Simulation summary

ScHf2Al2 (P4/mbm) | r2SCAN meta-GGA | formation energy from the elements -0.34 eV/atom
Mo2As3 (C2/m) | r2SCAN meta-GGA | bare plasma frequency ω_pl 2.06 eV | Fermi-surface rms average of v_F 2.78 ×10⁵ m/s | electrical resistivity times electron MFP 35.6 ×10⁻¹⁶ Ω m² | lowest Drude plasma frequency 1.53 eV | ω_p,max 2.44 eV | figure of merit ρλ along the optimal transport axis 27.8 ×10⁻¹⁶ Ω m²
Sb4S5Cl2 (Pnma) | r²SCAN with spin–orbit coupling | r2SCAN E_g w/ SOC 1.88 eV
Ca3Cs2Br8 (C2/m) | r²SCAN with spin–orbit coupling | r2SCAN E_g w/ SOC 5.12 eV